crystal; functional; remark; migration barrier of the S interstitial or interstitialcy [eV]
S diffusion in bulk Mo; r2SCAN; this method missed its lab check; 0.31